First-principles data

With DFT (LDA), we obtain for BiSbTi4O11 in Cm (remark: doubtful: the cell and its end members may not have kept one structure) an alloy formation enthalpy from the C2/m parent compounds Bi2Ti4O11 and Sb2Ti4O11 of -0.303 meV/atom.